Within HSE06, a regular Si-Si bond near the interface of SiO2 on relaxed Si0.25Ge0.75(001) (0.7 Å into the Si0.25Ge0.75 from interface 2, at a site bonded to 2 Ge + 1 O + 1 Si, Fermi level at the VBM of Si0.25Ge0.75) (remark: one site in one model; not checked against measurements) is found to have an energy to form charge state 0 from the neutral as-built site of 0.00 eV.